DFT results

1. (112̄0) potassium bismuth disulfide surface (P3̄m1), slab thickness = 8.1 Å: optB86b-vdW electron affinity 2.73 eV
2. Y5Ge3 (P63/mcm), Cr substituting for Ge, 1 in 12: r²SCAN (remark: doubtful) net spin moment of the cell 3.708 μB
3. WIrCo₂ intermetallic, (010)-oriented slab, ~9 Å thick ({10-10} of the parent hexagonal lattice), outermost Ir replaced by Rh: SOGGA work function 4.86 eV
4. Pt₂Pd₈Sn intermetallic (P1̄), Va_Pd⁰ (site 1 of 4), periodic cell with 33 atoms: HSE03 density of states within about 0.4 eV of the Fermi level 0.839 states/eV per atom
5. Pd8Al2Sb (C2/m), (100) surface, 13.2 Å film: HSE03 work function 4.47 eV
6. InGa4AlSb6 (Cm), neutral Sb vacancy (site 4 of 4), 36-atom cell, from the pure elements: BLYP (remark: doubtful: it includes the strain energy of another functional's geometry) defect formation energy 1.49 eV
7. Ir₃Zn intermetallic (Imm2): GGA-PBEsol density of states within about 0.2 eV of the Fermi level 0.490 states/eV per atom, mean Fermi velocity 5.268 10⁵ m/s
8. Hf₂MoPd intermetallic (Fm3̄m), (110) facet, slab thickness = 4.6 Å: PET-MAD-S 1.6 (machine-learned potential) surface energy 2.28 J/m²
9. KNa₂AcI₆ (potassium sodium actinium iodide) (R3), Iᵢ⁰, periodic cell with 30 atoms: r²SCAN largest shift of a host atom 0.559 Å
10. BaSbAs₂ (C2/m): r²SCAN energy of formation -0.77 eV per atom
11. Zr₁₂AlIn₅N₆ (zirconium aluminum indium nitride) (P6̄2m): r²SCAN volume 17.3 Å³ per atom
12. Mg₂Zn₃Al₂ intermetallic (C2/m), (010) facet, slab thickness = 10.2 Å: HSE (remark: doubtful: it includes the strain energy of another functional's geometry) surface energy 0.93 J/m²
13. Sc8C3Se3O (R-3m), P substituting for C, 1 in 6: SCAN+rVV10 density of states within about 0.4 eV of the Fermi level 0.368 states/eV per atom
14. BaMg₂As₂ (barium magnesium arsenide) (I4/mmm), (100) facet, slab thickness = 8.6 Å: LDA (remark: doubtful: it includes the strain energy of another functional's geometry) surface energy 0.98 J/m²
15. C54 titanium disilicide (Fddd): r2SCAN+SOC density of states within about 0.4 eV of the Fermi level 0.347 states/eV per atom
16. Pt₆PdSn intermetallic (P4/mmm), Va_Sn⁰, 32-atom supercell, referenced to the pure elements: r2SCAN+D3(BJ)+SOC defect formation energy 2.39 eV
17. Cu₂SiS₃ (Fdd2), I_S (site 3 of 3), 1/12 substitution: HSE substitution energy 2.27 eV
18. MgZn₂S₂Te (Imm2), Cu_Mg, 1/5 substitution: mTASK calculated widest gap near the Fermi level 2.469 eV, calculated gap between filled and empty levels 0.000 eV
19. TaMn2Ge (P4/mmm), Ga substituting for Ge, 25% Ga: r²SCAN density of states within about 0.4 eV of the Fermi level 0.432 states/eV per atom, spin polarisation near the Fermi level -69.62 %, net spin moment of the cell 4.901 μB, largest spin moment on one atom 0.830 μB
20. rock-salt CrN (Fm-3m), Pd substituting for Cr, 1 in 16: HSE (remark: not the ground state; doubtful) net spin moment of the cell 46 μB
21. (112̄0) KScSeTe surface (R3m), slab thickness = 6.1 Å: GGA-PBEsol surface energy 0.54 J/m²
22. Zn₆S₅Se (C2), Seᵢ⁰, 36-atom supercell, referenced to the pure elements: r²SCAN defect formation energy 2.86 eV
23. Ca4Zn3In (Fmmm): r²SCAN volume 25.6 Å³ per atom
24. BaAg2SiSe2Te2 (C2), Cl substituting for Se, 1 in 8: SCAN+rVV10 (remark: doubtful: it includes the strain energy of another functional's geometry) substitution energy 0.43 eV
25. Zr₄C₃P (P6₃/mmc), Ta_Zr (6-fold site), 1/24 substitution: r2SCAN+SOC density of states within about 0.4 eV of the Fermi level 0.199 states/eV per atom
26. chalcopyrite cadmium germanium diphosphide (I4̄2d), Au_Ge, 1/10 substitution: PET-MAD-S 1.6+D3(BJ) (machine-learned potential) substitution energy 1.81 eV
27. LaGaAl intermetallic (P6₃/mmc), Si_Al, 1/8 substitution: HSE substitution energy -0.45 eV
28. Pd₂Te₂SeS (P2₁), S_Te⁰ (site 1 of 2), 24-atom supercell, referenced to the pure elements: rVV10 (remark: doubtful: it relaxed to a cell whose proportions differ from the given one's by over 8%) defect formation energy -0.42 eV
29. 2H-CuAlO2 (P63/mmc): HISS calculated widest gap near the Fermi level 4.465 eV, calculated gap between filled and empty levels 4.465 eV
30. UFe₆Ge₆ (uranium iron germanide) (P6/mmm), Si_Ge (site 3 of 3), 16.7% Si doping: rev-vdW-DF2 density of states within about 0.4 eV of the Fermi level 1.240 states/eV per atom, spin polarisation near the Fermi level -14.45 %, net spin moment of the cell 8.926 μB, largest spin moment on one atom 1.324 μB
31. TiVZn₄ intermetallic (P4/mmm), (110) facet, slab thickness = 5.8 Å: WC density of states within about 0.2 eV of the Fermi level 0.861 states/eV per atom
32. La3Au2Ag3 (P-62m): GGA-PBEsol bulk modulus 73 GPa